First-principles data

With r2SCAN with a full core hole, we obtain for an O atom (neighbours Ga at 1.87 Å (which has 4 O), Ga at 1.91 Å (4 O), Ga at 2.01 Å (5 O), Zn at 2.37 Å (4 O); 2.94 Å from the defect) at an O vacancy (charge 0; the missing O was bonded to 1 Ga and 2 Zn; nearest metals Ga at 1.5 Å, Zn at 1.5 Å, Zn at 1.9 Å, Ga at 3.0 Å and Zn at 3.3 Å) in amorphous ternary oxide containing gallium and zinc in a mole ratio of 1 to 2 (spectrum broadened by 1 eV, photon energies calibrated using the experimental ZnO peak) (remark: such values missed their lab check; a learned potential made the glass) an O K-edge absorption threshold (taken at a cross-section of 0.25 Mb) of 532.85 eV, an absorption-weighted mean photon energy ⟨E⟩ at the O K edge from 528 to 548 eV of 538.88 eV, an O K-edge XAS peak position (1st of 3 peaks) of 535.0 eV, a position of the 2nd of 3 oxygen K-edge absorption peaks of 537.8 eV and an energy of the 3rd of 3 peaks in the O K-edge XAS spectrum of 542.7 eV.
With PBEsol, we obtain for adsorbed Cl* on the (111) facet of cubic aluminium (Fm3̄m) (Cl adsorbed at the close-packed B step (triangular microfacet) of unreconstructed stepped (332) with 13.1 Å wide terraces, coordinated to 2 edge Al, one adsorbate every 8.5 Å along the step) a Δz above the unrelaxed step-edge atoms of 1.52 angstrom, a signed horizontal distance from the ideal, unrelaxed step edge (downhill positive) of 0.89 angstrom and a nearest Cl–Al separation of 2.41 angstrom.
With r2SCAN, we obtain for a Zn atom (bonded to 4 O; 3.73 Å from the defect) at interstitial H (charge +1; as a hydroxyl; nearest metals Zn at 2.3 Å, Zn at 2.3 Å, Zn at 2.5 Å, Zn at 2.6 Å and Zn at 2.6 Å) in amorphous Ga-Zn oxide (Ga:Zn = 1:5) (remark: not checked against measurements; a learned potential made the glass; without the cell's charged background, about 0.2 eV higher per unit of positive charge; with the core hole its sign may differ) a ΔEB(Zn 1s, initial state) with respect to the pristine-film Zn average of 0.07 eV and a Zn 1s binding energy shift in the initial-state approximation, relative to the same atom without the defect of 0.40 eV.
With r2SCAN, we obtain for an O atom (bonded to 3 In; 3.87 Å from the defect) at an O vacancy with one H 3.5 Å away (charge -1; as H on metal; the missing O was bonded to 1 In, 1 Ga and 1 Zn; the metals nearest to the vacant site are Zn at 1.7 Å, In at 1.9 Å, In at 2.4 Å, Zn at 3.3 Å and In at 3.4 Å) in amorphous In-Ga-Zn-O (In:Ga:Zn = 2:1:2) (remark: not checked against measurements; a learned potential made the glass; it may ionize in a larger cell; metals trap two of the electrons, and in HSE06 such forms are almost never as stable as charge +1; without the cell's charged background, about 0.2 eV higher per unit of positive charge; with the core hole its sign may differ) a ΔEB(O 1s, initial state) with respect to the pristine-film O average of -0.47 eV and an O 1s binding energy shift in the initial-state approximation, relative to the same atom without the defect of -0.14 eV.